As6 Ga5 In1 (space group P3m1), point defect Ge_Ga (site 2 of 5), 1/20 substitution; r²SCAN; calculated E_LUMO − E_HOMO 0.000 eV
As1 Ga4 P1 Sb2 (space group P3m1), point defect Ga_P^×, 32-atom host supercell; PBE; calculated E_LUMO − E_HOMO 0.000 eV